Computed values

Crystal, Symmetry, System, Theory, Remark, Result
cubic ZnAg2Mg(110) surface, Fm-3m, -, r2SCAN meta-GGA, "on (110), O next to Mg, H to Ag", r²SCAN barrier height ΔE‡ for dissociating adsorbed H2O 1.02 eV; dissociative adsorption barrier of gas-phase H2O (r2SCAN) 0.30 eV; r2SCAN TS energy for H2O dissociation relative to the gas-phase molecule and clean surface 0.296 eV
hexagonal PbIn2Mg3Gd3(11-21) surface, P-62m, -, r2SCAN meta-GGA, "on the MgPb side of (11−21), O next to Gd and Mg, H to Gd and In", r²SCAN barrier height ΔE‡ for dissociating adsorbed H2O 0.32 eV; r2SCAN TS energy for H2O dissociation relative to the gas-phase molecule and clean surface -0.579 eV
rhombohedral Ir7La2(0001) surface, R-3m, -, r2SCAN meta-GGA, "on (0001), O next to La, H to Ir and La", r²SCAN barrier height ΔE‡ for dissociating adsorbed H2O 0.15 eV; r2SCAN TS energy for H2O dissociation relative to the gas-phase molecule and clean surface -0.656 eV
orthorhombic Cu2Hf3Ge3(130) surface, Cmcm, -, r2SCAN meta-GGA, "on (130), next to Hf", r²SCAN barrier height ΔE‡ for dissociating adsorbed H2O 0.30 eV; r²SCAN co-adsorption energy of adjacent H2O fragments -2.85 eV; r2SCAN TS energy for H2O dissociation relative to the gas-phase molecule and clean surface -0.703 eV
SrCu2Al3, Cmcm, (110) surface, r2SCAN meta-GGA, "on the Sr side of (110), O next to Sr, H to Al and Sr", r²SCAN barrier height ΔE‡ for dissociating adsorbed H2O 0.47 eV; r²SCAN co-adsorption energy of adjacent H2O fragments -1.15 eV; r2SCAN TS energy for H2O dissociation relative to the gas-phase molecule and clean surface -0.422 eV
tetragonal Ru4MnTa3(100) surface, P4/mmm, -, r2SCAN meta-GGA, "on the TaMnRu2 side of (100), O next to Ta, H to Ru and Ta", r²SCAN barrier height ΔE‡ for dissociating adsorbed H2O 0.33 eV; r2SCAN TS energy for H2O dissociation relative to the gas-phase molecule and clean surface -0.705 eV
TmIn3, Pm-3m, (111) surface, r2SCAN meta-GGA, "on (111), O next to Tm, H to In and Tm", r²SCAN barrier height ΔE‡ for dissociating adsorbed H2O 0.76 eV; r²SCAN co-adsorption energy of adjacent H2O fragments -0.93 eV; r2SCAN TS energy for H2O dissociation relative to the gas-phase molecule and clean surface -0.093 eV
cubic TiRu2Si(110) surface, Fm-3m, -, r2SCAN meta-GGA, "on (110), O next to Ti, H to Ru and Ti", r²SCAN barrier height ΔE‡ for dissociating adsorbed H2O 0.41 eV; r2SCAN TS energy for H2O dissociation relative to the gas-phase molecule and clean surface -0.53 eV